crystal  space group  system  theory  mean atomic volume [Å³/atom]
RbK4AuP2  R-3m  -  PET-MAD-S 1.6+D3(BJ) (machine-learned potential)  29.5
MgZrNi2  P4/mmm  -  PBEsol  15.3
MgTiPd2  Fm-3m, cubic  -  BEEF-vdW  16.3
Mn4CN  Fdd2, orthorhombic  -  r2SCAN  10.3
MgCd3Hg2Te6  P3m1  +2.4% uniaxial strain along [1-100]  r2SCAN  35.4
Sr2H4Se3S  Cm, monoclinic  -  HSE06+D3(BJ)  22.6
CsRbHOCl  P1, triclinic  +1.5% biaxial strain in the (001) plane  HISS  28.6
AlBN2  P-4m2, tetragonal  +2% biaxial strain in the (001) plane  PET-OMAD-S (machine-learned potential)  8.2